First-principles data

[PET-OMat-S (machine-learned potential)] Sr3Fe2O4Br2 [I4/mmm]: wavenumber of the lowest-lying optical phonon at the Brillouin zone centre (negative if imaginary) = 41.08 cm^-1
[MACE-MPA-0 (machine-learned potential)] ZrInAl2 [P4/mmm, No. 123]: wavenumber of the lowest-lying optical phonon at the Brillouin zone centre (negative if imaginary) = 115.0 cm^-1
[SevenNet-l3i5 (machine-learned potential)] NiPd2CuSn4 [C2/m, No. 12]: wavenumber of the lowest-lying optical phonon at the Brillouin zone centre (negative if imaginary) = 50.28 cm^-1
[PET-MAD-S 1.6 (machine-learned potential)] RbNaGeF6 [P312, No. 149]: wavenumber of the lowest-lying optical phonon at the Brillouin zone centre (negative if imaginary) = 54.17 cm^-1
[MACE-MPA-0 (machine-learned potential)] MoIrRu3Ni3 [P-4m2, No. 115]: wavenumber of the lowest-lying optical phonon at the Brillouin zone centre (negative if imaginary) = 104.7 cm^-1
[r²SCAN] ScCo2TaO6 [R3, No. 146] (remark: doubtful: the cells may be in different spin or electronic states, so their differences needn't come from the stated change): wavenumber of the lowest-lying optical phonon at the Brillouin zone centre (negative if imaginary) = -1547 cm^-1
[PET-MAD-S 1.6 (machine-learned potential)] TaNbWRu3 [P4mm]: wavenumber of the lowest-lying optical phonon at the Brillouin zone centre (negative if imaginary) = 45.42 cm^-1
[GGA-PBEsol] Sc2PbSb [Cmcm]: wavenumber of the lowest-lying optical phonon at the Brillouin zone centre (negative if imaginary) = 31.21 cm^-1
[GGA-PBEsol] In2Al4As5P [P3m1, No. 156]: wavenumber of the lowest-lying optical phonon at the Brillouin zone centre (negative if imaginary) = 31.64 cm^-1
[PET-OMat-S (machine-learned potential)] In3Al2GaN5P [Cm, No. 8]: wavenumber of the lowest-lying optical phonon at the Brillouin zone centre (negative if imaginary) = 54.34 cm^-1
[PET-OMat-S (machine-learned potential)] AgCu2Bi4 [R-3m, No. 166]: wavenumber of the lowest-lying optical phonon at the Brillouin zone centre (negative if imaginary) = 39.05 cm^-1
[PET-OMat-S+D3(BJ) (machine-learned potential)] C2H4N2S2 [P2_1/c, No. 14]: wavenumber of the lowest-lying optical phonon at the Brillouin zone centre (negative if imaginary) = 58.04 cm^-1
[SevenNet-l3i5 (machine-learned potential)] In2BSbAs2 [Imm2]: wavenumber of the lowest-lying optical phonon at the Brillouin zone centre (negative if imaginary) = 34.35 cm^-1
[GAM] B6PAs3Sb2 [P3m1, No. 156]: wavenumber of the lowest-lying optical phonon at the Brillouin zone centre (negative if imaginary) = 75.50 cm^-1
[r2SCAN+D3(BJ)] C9H9ClO3 [P21]: wavenumber of the lowest-lying optical phonon at the Brillouin zone centre (negative if imaginary) = 20.36 cm^-1
[r²SCAN] α-cristobalite germanium dioxide [P4_12_12, No. 92]: wavenumber of the lowest-lying optical phonon at the Brillouin zone centre (negative if imaginary) = 71.57 cm^-1
[HSE06+D3] C4Cl3CoO4Pb [R3]: wavenumber of the lowest-lying optical phonon at the Brillouin zone centre (negative if imaginary) = 42.27 cm^-1
[GGA-PBEsol] BaAg2ZnSb [Imm2, No. 44]: wavenumber of the lowest-lying optical phonon at the Brillouin zone centre (negative if imaginary) = 37.48 cm^-1
[PET-MAD-S 1.6 (machine-learned potential)] Fr4HgP2 [R-3m, No. 166]: wavenumber of the lowest-lying optical phonon at the Brillouin zone centre (negative if imaginary) = 28.05 cm^-1
[SevenNet-0 (machine-learned potential)] Pb4Zn2Se3Te3 [C2/m, No. 12]: wavenumber of the lowest-lying optical phonon at the Brillouin zone centre (negative if imaginary) = -62.23 cm^-1
[SevenNet-0 (machine-learned potential)] Y3Co7Pt2 [R-3m, No. 166]: wavenumber of the lowest-lying optical phonon at the Brillouin zone centre (negative if imaginary) = 57.67 cm^-1
[MACE-MPA-0 (machine-learned potential)] RuAuF6 [R-3, No. 148]: wavenumber of the lowest-lying optical phonon at the Brillouin zone centre (negative if imaginary) = 64.00 cm^-1
[GGA-PBEsol] Hf5C4O [R-3m, No. 166]: wavenumber of the lowest-lying optical phonon at the Brillouin zone centre (negative if imaginary) = 65.83 cm^-1
[GGA-PBEsol] LuFeNSe [P4/mmm, No. 123] (remark: not the ground state): wavenumber of the lowest-lying optical phonon at the Brillouin zone centre (negative if imaginary) = -206.4 cm^-1